Crystal, Symmetry, Case, Method, Result
wurtzite GaN, P63mc, "Fe on Ga's site next to Ge on Ga's site, net spin 5 μB at charge +1 and 4 μB at charge 0", r²SCAN, mass-weighted displacement ΔQ between charge states +1 and 0 0.89 amu^½ Å; ΔR_max between charge states +1 and 0 0.07 Å
hexagonal elemental ruthenium, #194, "Zn randomly substituted for Ru, concentration of 6.2 per 100 host sites", GGA-PBEsol, typical dNN(Zn–Zn) 3.56 Å; typical distance d(Zn–Ru) to the closest Ru atom 2.64 Å; typical dNN(Ru–Ru) 2.60 Å